Calculated properties

- InGaAl4B2P8 (Pm): GFN1-xTB (tight binding) polycrystalline longitudinal sound velocity 6.719 km/s, polycrystalline transverse sound velocity 3.623 km/s, Debye temperature from elastic constants 446.7 K